Calculated properties

According to harmonic transition-state theory on rev-vdW-DF2, the reaction Rh(acac)(cod)* → Rh(cyclo[CH2CH2CHCHCH2CHCHCH])(acac)* + H* on Rh(211) precovered with 11.2 B per nm² (1.78 nm² cell, acac: acetylacetonate, cod: 1,5-cyclooctadiene) (remark: this method missed its lab check on clean surfaces' barriers; the barrier may be far too high, as the path may not begin at the reactant's lowest pose; may be too fast, as any rise to the separated fragments isn't counted) has a log10 of the reactive sticking probability at 300 °C of 0.0.